Task: estimate the PBEsol result for Ag₄Cu in I4/mmm, tetragonal.
Answer: electronic DOS in a window of about ±0.2 eV centered on the Fermi energy 0.267 states/eV per atom